crystal; space group; system; method; remark; result
YVS4; I41/amd; -; DFT (r2SCAN); -; "crystal density 3.079 g/cm^3; average nearest-neighbor distance 2.247 Å; length of lattice vector a 8.932 Å; c-axis length 7.248 Å; S-site bond distance averaged over the first neighbor shell 2.130 Å"
Ti2TaGe3; Pmmm; -; DFT (PBEsol); -; "D(E) averaged from about 0.2 eV below to about 0.2 eV above E_F 0.700 states/eV per atom; orientation-averaged ρλ product 8.967 10⁻¹⁶ Ω m²"
rock-salt HfN; Fm-3m; +5.4% shear strain between [110] and [001]; optB88-vdW; without LO-TO splitting; ω_max(Γ) 489 cm^-1
BaCaMg; I4mm; -; r2SCAN+D3(BJ)-ATM; -; "D(E) averaged from about 0.2 eV below to about 0.2 eV above E_F 1.038 states/eV per atom; mean magnitude of the group velocity on the Fermi surface 3.424 10⁵ m/s"
RhCu2; Immm; -; WC; doubtful: it includes the strain energy of another functional's geometry; ΔH_f 0.1 eV/atom
Cd3Hg2Se3Te2; Cm; -; DFT (PBEsol); -; computed energy band gap 0.0 eV
CdClI; P3m1; -; hybrid DFT (HSE06); -; computed energy band gap 3.0 eV
Nb4Ir; I4/m; -; SOGGA11; -; atomic volume 17 A^3/atom
C6N4; P21/c; at a pressure of 1 GPa; rVV10; -; lowest ω_opt(Γ) (< 0 if imaginary) 49.52 cm^-1
Ga4AsN3; P-43m; -; DFT (r2SCAN); "metallic, and in good metals electrons carry most of the heat; the lattice part leaves out scattering by electrons, so may be too high"; "directionally averaged lattice thermal conductivity κ_L at 300 K 34.05 W m-1 K-1; average κ_L at 300 K (isotopically pure) 35.05 W m-1 K-1"
W2CuGa; Pmmm; -; hybrid DFT (HSE06); -; lowest ω_opt(Γ) (< 0 if imaginary) -54.67 cm^-1
SrAu2AgZn2; C2/m; -; DFT (PBEsol); -; computed energy band gap 0.0 eV
K2GaInO4; P2/m; -; hybrid DFT (HSE06); -; computed direct gap E_g,dir 4.209 eV
K3TaSeTe3; R3m; +1.6% uniaxial strain along [1-100]; hybrid DFT (HSE06); -; atomic volume 39 A^3/atom
Ca3AsF3; P21/m; -; RS-DDH; -; computed energy band gap 2.1 eV
CaMgSbI; R-3m; -; rVV10; -; bulk modulus B 25 GPa